Sn₅PbS₂Se₂Te₂ in Amm2
functional: GGA-PBEsol
maximum zone-centre phonon frequency ω_max of the modelled cell: 179.2 cm⁻¹